SrMg₂Pd [Cmcm, orthorhombic], barium incorporated on the strontium sublattice (Ba_Sr), 1 in 8 by r2SCAN => average distance from the dopant site to its 13 nearest neighbors 3.586 Å, change in average atomic volume 1.006 %
TiV [P4/nmm, tetragonal], niobium incorporated on the titanium sublattice (Nb_Ti), 1 in 16 by r2SCAN (remark: doubtful: the result may have an error that comes from the set-up or the analysis) => average distance from the dopant site to its 13 nearest neighbors 2.910 Å
CoPtNi2Al2 [P4mm], Ru substituting for Co, 1 in 4 by r2SCAN (remark: doubtful: the result may have an error that comes from the set-up or the analysis) => average distance from the dopant site to its 13 nearest neighbors 2.690 Å
SrPtAu₁₁ [P-1, triclinic], copper incorporated on the gold sublattice (Cu_Au) (next to 11 Au, 1 Pt and 1 Sr), 1 in 22 by r2SCAN (remark: doubtful: the result may have an error that comes from the set-up or the analysis) => average distance from the dopant site to its 13 nearest neighbors 3.095 Å
Fe₃Al₂Si₃ [P-1, triclinic], molybdenum incorporated on the aluminum sublattice (Mo_Al) (13-fold site), 1 in 8 by r2SCAN (remark: doubtful: the result may have an error that comes from the set-up or the analysis) => average distance from the dopant site to its 13 nearest neighbors 2.681 Å
Ti₂Ta₂NbRu₅ [P4/mmm, tetragonal], iron incorporated on the ruthenium sublattice (Fe_Ru) (13-fold site), 1 in 20 by r2SCAN (remark: doubtful: the result may have an error that comes from the set-up or the analysis) => average distance from the dopant site to its 13 nearest neighbors 2.883 Å